Simulation summary

Compound & Space group & Case & Theory & Remark & Result \\
\hline
In3GaAl2As6 & P-4m2 & - & DFT (PBEsol) & without LO-TO splitting & highest-frequency Γ mode without LO–TO splitting 360 cm-1 \\
BaCaCu & P4/nmm, No. 129 & - & PET-OMAD-S (machine-learned potential) & - & G_Hill 9.93 GPa; polycrystalline Young's modulus (Hill) 25.68 GPa; single-crystal elastic constant C11 44.55 GPa; single-crystal elastic constant C12 9.46 GPa; single-crystal elastic constant C13 12.15 GPa; single-crystal elastic constant C33 31.25 GPa \\
SbS2 & C2/m, No. 12 & biaxially strained by +1% in the (001) plane & DD-r²SCANH & - & theoretical band gap 1.39 eV \\
PtZn3 & Pmm2, No. 25 & - & HSE12s & - & K0 128 GPa \\
ordered Ba0.5Sr0.25Ca0.25 & F-43m, No. 216 & - & HSE06 hybrid DFT & - & polycrystalline Poisson's ratio ν (Hill average) 0.238 \\
Nb2CoAl8 & P4/mmm, No. 123 & - & DFT (PBEsol) & - & formation enthalpy -0.33 eV/atom \\
Ba2ZrNbO6 & Fm-3m & - & SevenNet-0 (machine-learned potential) & - & formation enthalpy -3.02 eV/atom \\
CuCoZnGa & F-43m & - & r2SCAN meta-GGA & - & atomic volume 12.4 Å3/atom \\
L12 AuNi3 & - & - & MACE-MPA-0 (machine-learned potential) & - & polycrystalline longitudinal sound velocity 4.738 km s⁻¹; transverse sound velocity vt of the polycrystalline aggregate 2.490 km s⁻¹; Debye characteristic temperature from elastic data 355.6 K \\
K2CaCdSb2 & P-4m2, No. 115 & uniaxially strained by +1.2% along [100] & HSE06 hybrid DFT & - & theoretical minimum direct band gap 1.252 eV; ΔE vs. the undeformed cell 0.656 meV/atom; longitudinal stress in uniaxial tension (+) or compression (−) 0.498 GPa \\
CsBr3 & P-1 & - & DFT (PBEsol) & without LO-TO splitting & highest-frequency Γ mode without LO–TO splitting 167 cm-1 \\
half-Heusler MnCoTe & - & uniaxially strained by +1.5% along [111] & DFT (PBEsol) & - & lowest ω_opt(Γ) (< 0 if imaginary) 181.7 cm-1 \\
Sr3Ca3CoCu2Al3 & Cm, No. 8 & - & WC & - & N(E) within ~0.4 eV of EF 0.861 states/eV per atom \\
InBN2 & P-4m2 & - & r2SCAN meta-GGA & - & Γ-point frequency of the computational cell's topmost phonon branch 892.8 cm-1 \\
TaWMo2S8 & P3m1 & - & rVV10 & - & lowest ω_opt(Γ) (< 0 if imaginary) 16.66 cm-1 \\
ordered Sn0.2Si0.8 & R-3m, No. 166 & - & r2SCAN meta-GGA & - & atomic volume 22.8 Å3/atom \\
Ta2PdRu5Si4 & I4/mmm & - & PET-MAD-S 1.6 (machine-learned potential) & - & K0 215 GPa \\
ScAuCo4 & F-43m, No. 216 & - & r²SCAN-L & - & net spin moment 0.94 μ_B/atom \\
MgLaSn2 & P4/mmm & - & HSE06 hybrid DFT & - & atomic volume 26.7 Å3/atom \\
cubic TiAl3 & - & - & DFT (PBEsol) & - & atomic volume 15.4 Å3/atom \\
SrAsH & R3m, No. 160 & - & r2SCAN meta-GGA & - & hole eff. mass (directional harmonic avg.) 0.291 m_e \\
Pd2Al & C2/m, No. 12 & - & DFT (PBEsol) & - & lowest ω_opt(Γ) (< 0 if imaginary) 84.60 cm-1 \\
NbRuMo4 & Cmmm, No. 65 & - & DFT-LDA & - & atomic volume 15.1 Å3/atom \\
W3As4 & I4/mmm, No. 139 & - & DFT-LDA & - & formation enthalpy 0.10 eV/atom \\